- hexagonal Li5Ir4H (P6_3/mmc): r2SCAN+rVV10 formation enthalpy -0.2 eV atom⁻¹
- triclinic Na4Cu2TiSnO8 (P-1): HSE06, on the structure from r2SCAN+U ε_inf 3.78
- ScInMoO6 (Pbcn): r2SCANh calculated band-gap energy 3.1 eV
- GaPON2 (Cc): HSE06 hybrid DFT total magnetic moment per atom 0.0 μ_B/atom